Computed values

| formula | space group | case | theory | conduction-band effective mass [m_0] |
|---|---|---|---|---|
| Li2AgF3 | P-3m1 | - | AM05 | 1.03 |
| Pb3O4 | P42/mbc | +1% biaxial strain in the (100) plane | r²SCAN | 0.39 |